Simulation summary

compound  symmetry  system  theory  remark  result
NaLiCdTiO4  I-4, tetragonal  under biaxial strain of +3% in the (001) plane  CHGNet 0.3.0 (machine-learned potential)  -  volume 14.1 Å³ per atom
NaLuAs2O7  C2  -  r²SCAN+D3(BJ)  -  mean electronic relative permittivity 2.957; long-wavelength refractive index (mean over directions) 1.720
Zn8S6SeTe  R3m, rhombohedral  -  r2SCAN meta-GGA  -  volume 21.0 Å³ per atom
CaCuRuGe2  I-4m2, tetragonal  -  DFT-LDA  -  density of states within about 0.2 eV of the Fermi level 0.571 states/eV per atom
Zr2SnS6  C2/m  -  rVV10  -  lowest optical phonon at the zone centre (negative if imaginary) 50.41 cm⁻¹
Sr2CaNi3Si6  C2/m  -  DFT-LDA  -  density of states within about 0.4 eV of the Fermi level 0.367 states/eV per atom
Cd2Hg2SeTe3  R3m  -  TASK  doubtful: the gap is so narrow that the bands may be crossed or inverted  calculated smallest direct gap 0.080 eV
Ca3HfZr2N6  C2/m, monoclinic  -  HSE06 hybrid DFT  -  density 5.963 g/cm³; mean distance to the nearest neighbour 2.300 Å; lattice constant a 5.703 Å; lattice constant b 9.878 Å; lattice constant c 5.902 Å; β of the conventional cell 108.8 °